Task: estimate the r2SCAN meta-GGA result for CoNi3SiGe [P3m1] (at 3 GPa).
Answer: change in volume -1.336 %

Task: estimate the r2SCAN meta-GGA result for La2IrO5 [I4/m] (at 2.5 GPa).
Answer: change in volume -1.742 %

Q: What does r2SCAN meta-GGA give for ordered In₀.₇₅Ga₀.₂₅As [I4/mmm] (P = 1 GPa)?
A: The change in volume is -1.311 %.

Task: estimate the HSE06 hybrid DFT result for LiICl₂ [P6₃/mmc] (P = 0.5 GPa).
Answer: change in volume -2.668 %

Task: estimate the r2SCAN meta-GGA result for ScTaPt₄Ga₂ [P6̄m2] (P = 9 GPa).
Answer: change in volume -4.105 %

Task: estimate the r2SCAN meta-GGA result for Cr₅B₃ [I4/mcm] (P = 6 GPa).
Answer: change in volume -1.844 %

Task: estimate the HSE06+D3 result for SbCl5 [P63/mmc] (at 1 GPa).
Answer: change in volume -10.43 %

Task: estimate the GGA-PBEsol result for NiZrGeAs [P4/nmm] (P = 2 GPa).
Answer: change in volume -1.353 %

Task: estimate the r2SCAN meta-GGA result for MgAuP [P6₃/mmc] (P = 12 GPa).
Answer: change in volume -11.25 %

Task: estimate the HSE06+D3 result for CO₂ [R3̄c] (P = 1 GPa).
Answer: change in volume -9.760 %

Q: What does r2SCAN meta-GGA give for Rh₈CuNi [P4/mmm] (P = 8 GPa)?
A: The change in volume is -2.850 %.

Q: What does r2SCAN meta-GGA give for Zr₂RuPt₃Si₄ [P4̄m2] (P = 5 GPa)?
A: The change in volume is -2.367 %.